We ran ωB97M-V//ωB97X-D3(BJ) on the gas-phase ion-pair formation e⁻ + Si(OEt)2 → Si(OEt)⁺ + OEt⁻ + e⁻ (remark: not checked against measurements) and found that its thermochemical threshold energy at 0 K is 9.13 eV.
We ran B2GP-PLYP-D3(BJ)//ωB97X-D3(BJ) on the gas-phase dissociative ionization e⁻ + Ru(acac)(cod) → Ru(cod)⁺ + acac + 2 e⁻ (acac: acetylacetonato, cod: 1,5-cyclooctadiene) (remark: not checked against measurements) and found that its thermochemical threshold energy at 0 K is 10.52 eV.
When the gas-phase electron-impact dissociative ionization LaCl2(NCO) + e⁻ → Cl⁺ + LaCl(NCO) + 2e⁻ is calculated with B2GP-PLYP-D3(BJ)//ωB97X-D3(BJ) (remark: not checked against measurements), the thermochemical threshold energy at 0 K is 18.15 eV.
We ran r2SCAN-D4//ωB97X-D3(BJ) on the gas-phase dissociative ionization e⁻ + MoCp2 → MoCp + Cp⁺ + 2 e⁻ (remark: not checked against measurements) and found that its thermochemical threshold energy at 0 K is 13.33 eV.